Computed values

Compound  Space group  Method  Shortest Pd–Al bond length [Å]  Shortest Zr–Pd bond length [Å]
ZrPdAl  P-62m  r2SCAN  2.56  2.82